Simulation summary

Task: estimate the r²SCAN+rVV10 result for barium-site strontium (10-fold site) in Ba2V3O9 in P2_1 (1 in every 4 substituted).
Answer: theoretical largest spacing between adjacent energy levels near the Fermi level 1.387 eV and theoretical energy gap between occupied and unoccupied states 0.796 eV

Q: What does r²SCAN+D3(BJ) give for Zn substituting for Fe (site 1 of 2) in FeCl3 in P1 (1 in 8)?
A: The theoretical largest spacing between adjacent energy levels near the Fermi level is 1.476 eV and the theoretical energy gap between occupied and unoccupied states is 0.053 eV.